Calculated properties

[PBEsol] Rb4HfSe4 [P-43m]: lowest zone-centre optic mode frequency (negative when imaginary) = 26.99 1/cm